DFT results

| crystal | space group | method | compression modulus [GPa] |
|---|---|---|---|
| Mg3Sn | Pm-3m | r2SCAN | 48 |
| BiFeO4 | I41md | r2SCAN | 167 |